crystal & system & functional & remark & result \\
\hline
Zn2SnO4 (P4122) with W on 12.5% of the Zn sites (3.1×10²¹ cm⁻³) & periodic array of neutral dopants, site beside 6 O, at the undoped r2SCAN lattice, site symmetry 2, no spin-orbit coupling & LAK on r²SCAN geometries & the same calculation in HSE06 missed its lab check & optical effective mass along c (undoped host with as many electrons in rigid bands) 0.566 m_e; optical effective mass perpendicular to c (undoped host with as many electrons in rigid bands) 0.579 m_e \\
P-4m2 GaAlAs2 with 6.8×10²⁰ Mg atoms/cm³ occupying 6.25% of the Ga positions & ordered alloy, periodic array of neutral dopants, at the undoped r2SCAN lattice, no spin-orbit coupling & TASK on r²SCAN geometries & the same calculation in HSE06 missed its lab check & optical effective mass along c (undoped host with as many holes in rigid bands) 0.475 m_e; optical effective mass perpendicular to c (undoped host with as many holes in rigid bands) 0.480 m_e \\
Te-doped GaAlAs2 (P-4m2, 1.4×10²¹ cm⁻³, 6.25% of As sites substituted) & ordered alloy, periodic array of neutral dopants, at the undoped r2SCAN lattice, no spin-orbit coupling & r2SCAN & the same calculation in HSE06 missed its lab check & optical effective mass along c (undoped host with as many electrons in rigid bands) 0.409 m_e; optical effective mass perpendicular to c (undoped host with as many electrons in rigid bands) 0.348 m_e \\
hexagonal 2H-MoSe2 (P63/mmc) with Mo sites 4.17% occupied by V (6.7×10²⁰ dopants/cm³) & bulk layered crystal, periodic array of neutral dopants, at the undoped r2SCAN+rVV10 lattice, no spin-orbit coupling & LAK on r²SCAN+rVV10 geometries & the same calculation in HSE06 missed its lab check & optical effective mass along c (undoped host with as many holes in rigid bands) 1.26 m_e; optical effective mass perpendicular to c (undoped host with as many holes in rigid bands) 0.896 m_e \\